Mg at the coincidence interface of Ru(0001) with Ta-terminated WC-type TaN(0001), one solute atom per 1.01 nm², matched at 16:13 surface cells, rotated by 13.9°, TaN strained by 2.2% and 2.2% by DFT (r2SCAN) (remark: not checked against measurements; an idealized interface, with no sites tried inside the TaN; the host has moments that may be an artifact; the conductor would break within itself first) → surface segregation energy E_seg^surf relative to substitution in bulk Ru, solute on the TaN fracture surface (negative if bound) -1.60 eV